1. OH-terminated amorphous HfO$_2$ (6.7 OH nm⁻²), F atom (bonded to B; accepting an H bond from O; one of 2 alike) of intact adsorbed BF3, adsorbate coverage of 0.84 per nm²: HSE06 ΔSCF on r²SCAN+rVV10 geometries (remark: not checked against measurements; one small patch, and a learned potential made the glass; a bond of the surface opens) F 1s binding energy shift relative to F bonded to B in gas-phase BF$_3$ -3.99 eV